First-principles data

Calculations on an As dopant on a Se site in S3 Se1 Ti1 Zr1 (P3m1) (1 in 4) with r²SCAN+D3(BJ) yield an a of 3.555 Å, a cell parameter along the c axis of 11.63 Å, a ⟨d⟩ from the doped site to its 3 NNs of 2.705 Å and a per-atom volume change ΔV/V0 of -1.450 %. Calculations on C1 N2 Nb2 Ti1 (P3̄m1) with GGA-PBE yield an a of 3.102 Å, a cell parameter along the c axis of 7.618 Å, a ρ of 7.158 g/cm3, an avg. NN distance rNN of 2.171 Å and a shortest nearest-neighbor distance of 2.148 Å. With GGA-PBEsol, we obtain for a Sr dopant on a K site in K1 Li1 O6 Ta2 (R3) (1 in 4) an a of 5.558 Å, a cell parameter along the c axis of 13.84 Å, a ⟨d⟩ from the doped site to its 12 NNs of 2.750 Å and a per-atom volume change ΔV/V0 of 0.245 %. Calculations on Bi substituting for W in TaTiW2 (P2/m) (12.5% Bi) with GGA-PBEsol yield an a of 2.803 Å, a b lattice parameter of 4.502 Å, a cell parameter along the c axis of 5.339 Å, a ⟨d⟩ from the doped site to its 14 NNs of 3.027 Å and a per-atom volume change ΔV/V0 of 3.227 %. Calculations on a Pb dopant on a Pt site in L10 PtPd (under -0.5% of biaxial strain in the (001) plane, 12.5% Pb) with GGA-PBEsol yield an a of 2.738 Å, a cell parameter along the c axis of 4.012 Å, a ⟨d⟩ from the doped site to its 12 NNs of 2.799 Å and a per-atom volume change ΔV/V0 of 2.434 %. Calculations on a vanadium dopant on a Nb site in C1 Nb1 Ta1 (P3m1) (11.1% V) with GGA-PBEsol yield an a of 3.091 Å, a cell parameter along the c axis of 4.914 Å, a ⟨d⟩ from the doped site to its 3 NNs of 2.092 Å and a per-atom volume change ΔV/V0 of -1.198 %. With GGA-PBEsol, we obtain for ordered Zr₀.₅Ti₀.₅O₂ (C2/m) an a of 12.71 Å, a b lattice parameter of 3.867 Å, a cell parameter along the c axis of 6.769 Å, a ρ of 4.239 g/cm3, an avg. NN distance rNN of 1.910 Å and a lattice angle β of the conventional cell of 107.0 degrees. As measured, Zr0.5Ti0.5O2 (orthorhombic, Pbcn) has a density of 5.15 g/cm³ (theoretical density from unit cell). With GGA-PBE, we obtain for RuAl2 (I4/mmm) an a of 3.154 Å and a cell parameter along the c axis of 8.455 Å. With GGA-PBEsol, we obtain for Al2 Bi1 O6 Ru1 (R3) an a of 5.193 Å and a cell parameter along the c axis of 13.41 Å. Calculations on C substituting for N in Ba3NBi (Pm-3m) (14.3% C) with GGA-PBEsol yield an a of 5.506 Å, a ⟨d⟩ from the doped site to its 6 NNs of 2.807 Å and a per-atom volume change ΔV/V0 of 0.649 %. Calculations on a substitutional I atom in trigonal Te (under +1.2% of biaxial strain in the (0001) plane, 1 in 27) with PBE+D3(BJ) yield an a of 4.367 Å, a cell parameter along the c axis of 6.014 Å, a ⟨d⟩ from the doped site to its 2 NNs of 3.101 Å and a per-atom volume change ΔV/V0 of 1.153 %. Calculations on Cu1 Ni1 S2 Se2 (P2/m) with GGA-PBEsol yield an a of 4.787 Å, a b lattice parameter of 3.638 Å, a cell parameter along the c axis of 5.752 Å, a ρ of 5.708 g/cm3, an avg. NN distance rNN of 2.284 Å and a lattice angle β of the conventional cell of 90.54 degrees. With GGA-PBE, we obtain for a Zn dopant on a Mn site in Mn1 Na1 O2 (P2/c) (1 in 8) an a of 2.882 Å, a b lattice parameter of 6.353 Å, a cell parameter along the c axis of 5.625 Å, a ⟨d⟩ from the doped site to its 4 NNs of 2.022 Å and a per-atom volume change ΔV/V0 of -0.208 %. With GGA-PBEsol, we obtain for diaboleite (H₄Pb₂CuO₄Cl₂) an a of 5.826 Å, a cell parameter along the c axis of 5.463 Å, a ρ of 5.524 g/cm3, an avg. NN distance rNN of 1.503 Å and an avg. NN distance (Cl) of 2.378 Å. Experimentally, it has a = 5.87, c = 5.494 Å (diaboleite) and a density of 5.42 g/cm³ (diaboleite, single crystal, microbalance). With GGA-PBEsol, we obtain for Tl1 Zr3 (Pm3̄n) an a of 5.584 Å. With GGA-PBE, we obtain for P substituting for Si (site 4 of 5) in CGeSi14 (P-42m) (1 in 28) an a of 5.372 Å, a cell parameter along the c axis of 10.52 Å, an avg. dopant–NN distance of 1.980 Å and a per-atom volume change ΔV/V0 of -0.556 %. With GGA-PBEsol, we obtain for a Cr dopant on a Fe site (next to 6 Fe and 2 Mn) in Fe5 Mn1 (P3̄m1) (6.67% Cr) (remark: doubtful) an a of 3.964 Å, a cell parameter along the c axis of 4.832 Å, a ⟨d⟩ from the doped site to its 8 NNs of 2.426 Å and a per-atom volume change ΔV/V0 of 0.486 %. With PBE+D3(BJ), we obtain for I substituting for Te (site 1 of 4) in WTe2 (Pmn21) (6.25% I) an a of 3.496 Å, a b lattice parameter of 6.245 Å, a cell parameter along the c axis of 13.82 Å, a ⟨d⟩ from the doped site to its 3 NNs of 2.854 Å and a per-atom volume change ΔV/V0 of 1.728 %. Calculations on a Re dopant on a Ta site in Li2 Nb1 O6 Ta1 (R3) (1 in 4) with GGA-PBEsol yield an a of 5.133 Å, a cell parameter along the c axis of 13.75 Å, a ⟨d⟩ from the doped site to its 6 NNs of 1.954 Å and a per-atom volume change ΔV/V0 of -0.462 %. With GGA-PBEsol, we obtain for ordered Sn₀.₅Si₀.₅O₂ (Cmmm) (under +1.5% of biaxial strain in the (001) plane ({001} on the underlying tetragonal axes)) an a of 6.370 Å, a b lattice parameter of 6.533 Å and a cell parameter along the c axis of 2.928 Å. Calculations on GeBiSbTe4 (R3m) with rev-vdW-DF2 yield an a of 4.321 Å and a cell parameter along the c axis of 41.33 Å. Calculations on a Sc dopant on a Sn site (site 3 of 3) in S4 Se4 Sn3 Ti1 (P3m1) (1 in 12) with PBE+D3(BJ) yield an a of 3.684 Å, a cell parameter along the c axis of 23.25 Å, a ⟨d⟩ from the doped site to its 6 NNs of 2.635 Å and a per-atom volume change ΔV/V0 of -1.121 %. Calculations on a Ge dopant on a Sb site (site 1 of 2) in S3 Sb2 Y4 (P6̄m2) (25% Ge) with r²SCAN yield an a of 8.485 Å, a cell parameter along the c axis of 3.948 Å, a ⟨d⟩ from the doped site to its 6 NNs of 2.996 Å and a per-atom volume change ΔV/V0 of -1.016 %. With GGA-PBE, we obtain for an In dopant on a Ti site in cubic SrTiO₃ (Pm3̄m) (1 in 8) an a of 3.974 Å, a ⟨d⟩ from the doped site to its 6 NNs of 2.096 Å and a per-atom volume change ΔV/V0 of 2.852 %.